Simulation summary

crystal & symmetry & theory & NN Pa–Te separation [angstrom] & NN Sn–Te separation [angstrom] & NN Cs–Te separation [angstrom] \\
\hline
Cs$_2$PaSnTe$_4$ & P2/m, monoclinic & r2SCAN+rVV10 & 3.06 & 3.19 & 3.75 \\